First-principles data

| Crystal | Symmetry | System | Method | Remark | Result |
|---|---|---|---|---|---|
| Ru(0001), with a quarter layer of O in hcp hollows (2×2) | - | surface Ru atom (bonded to 9 Ru, and to Cl and Si of the adsorbate; 1.2 Å below the adsorbate-free surface's top heavy atom) beside the adsorbed product of the step Si2Cl6 → SiCl3* + SiCl3* (SiCl3 = trichlorosilyl), coverage 0.99 per nm² | r2SCAN on r2SCAN+rVV10 geometries | the product may have lower forms | Bader charge of Ru (ground state) 0.07 e; Bader charge of Ru (with the core hole, counting its charge) -0.21 e |
| MgZnO2:Ge (space group Pmc2₁) with Ge substituting 12.5% of Zn, [Ge_Zn] = 2.6×10²¹ cm⁻³ | - | long-range-ordered alloy, q = 0 dopant with periodic images, r2SCAN lattice of the undoped host, site point group m, no SOC | HSE06 on r2SCAN geometries | not checked against measurements; the host is distorted throughout the cell; another form is close in energy, and other methods may prefer it | calculated gap between the doped cell's filled and empty bands (at the sampled k-points) 2.821 eV |
| bare wurtzite ZnO(10-10) | - | ordered monolayer of the thiol C2H6S (R-SH → RS* + H*, R = ethyl, H* on a surface anion), 2.98 molecules per nm², 1 per cell | optB88-vdW on rev-vdW-DF2 geometries | not checked against measurements | reaction energy per molecule (from the uncoated surface and the gas, negative if favourable) -2.13 eV |
| reaction 3/2 ScCp2Cl(g) + 11/2 SiH2I2(g) → ScSi(s) + 1/2 ScCl3(g) + 2 SiHI3(g) + 5/2 SiI2(g) + 15/2 C2H2(g) + 9/2 H2(g) | - | - | rev-vdW-DF2 | this method missed its lab check, putting depositions too far uphill | electronic reaction energy 21.30 eV; reaction free energy with each gas at 1 bar (200 °C) 13.11 eV; reaction free energy with each gas at 1 bar (300 °C) 11.60 eV; reaction free energy with each gas at 1 bar (400 °C) 10.07 eV |
| wurtzite AlN | P63mc | Hf on Al's site next to Hf on Al's site, charge -2, atom: N with 2 Al at 1.76 to 1.83 Å and 2 Hf at 2.10 Å, 2.1 Å from the defect | r2SCAN meta-GGA | - | Bader charge of N (ground state) -2.14 e; change in the Bader charge of N (from the perfect crystal) 0.26 e |
| (2×1)-reconstructed Ge(100) surface with each dimer atom capped by a single Br | - | etch step (*Ge)2(*GeBr)GeBr + HCl(g) → (*Ge)2GeBrCl + *GeHBr (HCl breaking the Ge-Ge dimer bond), 1.28 nm² supercell | r2SCAN+rVV10 | its k-points omit Γ, so the gap may be too wide | highest occupied level of the slab (before the step, relative to vacuum) -6.04 eV; lowest unoccupied level of the slab (before the step, relative to vacuum) -4.78 eV |
| NH3 adsorbed on the (111) surface of Rh precovered with 2.5 Me-amd per nm² | - | 1.57 nm² cell, Me-amd: N,N'-dimethylacetamidinate | rev-vdW-DF2 | - | net Bader charge on the adsorbate 0.15 e; work function change on adsorption -0.16 eV; highest harmonic wavenumber of the adsorbate 3439 cm-1 |
| first transition state in the aqueous cleavage of the Si-As bond of SiF3-AsH2 (a cluster model of arsenic-doped silicon) by water | - | 3 further explicit waters, in pure water, associative path; at this point: Si-O forms | B3LYP-D4/C-PCM | - | Si-As distance (bond to the leaving group) 2.351 Å; magnitude of the imaginary frequency 124 cm-1; Si-O distance (forming bond) 2.286 Å; angle between the forming bond and the bond to the leaving group 83 degrees |
| rutile SnO2 | P42/mnm | Sb on Sn's site next to a vacancy of Sn, in its lowest form at each charge | r2SCAN meta-GGA | not checked against measurements | relaxation volume (charge -2, Fermi level at the valence band top) 4.1 Å³; relaxation volume (charge -2, Fermi level at the conduction band bottom) -13.0 Å³ |
| IrSi | Pnma | dissolved Ga, rich limits set by the pure elements or spontaneous vacancies, ignoring other compounds | optB86b-vdW on r2SCAN geometries | the same calculation in r2SCAN missed its lab check | equilibrium activation energy of diffusion by Si vacancies, from its most stable site (Ir-rich) 3.18 eV; equilibrium activation energy of diffusion by Si vacancies, from its most stable site (Si-rich) 5.56 eV |
| CH3C(CH)NH2 on the (111) surface of platinum | - | - | rev-vdW-DF2 | this method missed its lab check | formation energy (against CH4(g), NH3(g) and H2(g)) 1.80 eV |
| non-crystalline SiO2 bearing 4.1 surface OH groups per nm² | - | reaction O-H* + Si3H8 → O-SiH2(SiH3)* + SiH4 (first ligand exchange), 1.45 nm² surface cell | r2SCAN+rVV10 | one patch of a glass that a learned potential made | length of the new Si-O bond in the product 1.64 Å |